Computed values

Crystal & Space group & Theory & Remark & Magnetization M [μB/atom] \\
\hline
tetragonal Nb2Hf2NaGe2O & P4/nmm & PBEsol & - & 0.00 \\
Hf3Ru2Ga2 & I4/mmm & r2SCAN & - & 0.00 \\
rhombohedral In16Ir3Ni15Cs2Sb4 & R3m & r2SCAN+rVV10 & the magnetic order is undecided & 0.03 \\
cubic Pd2InSe (palladium indium selenide) & Fm-3m & r2SCAN & - & 0.00 \\